DFT results

Calculations on a free-standing (011) film of 8 cation layers cut from polar orthorhombic (Pca21) HfO2 (polar axis c, with 2 × (F⁻ added on the positive face and O replaced by F on the negative face) per 37 Å² cell) with LDA on r²SCAN+rVV10 geometries (remark: not checked against measurements; it may have no barrier to the lower form; only metastable) yield a difference in vacuum energy level, positively poled face minus negatively poled face of 0.31 eV.